With r2SCAN, we obtain for Zr2CrTiMn2 (space group Cmcm) (remark: doubtful: it includes the strain energy of another functional's geometry) a formation energy referenced to the P63/mmc phases of Zr2CrMn3 and Zr2CrTi3 of 60.27 meV per atom.
Calculations on orthorhombic Zr2CrTi2Mn (space group Cmcm) with TM (remark: doubtful: it includes the strain energy of another functional's geometry) yield a formation energy referenced to the P63/mmc phases of Zr2CrMn3 and Zr2CrTi3 of -42.21 meV per atom.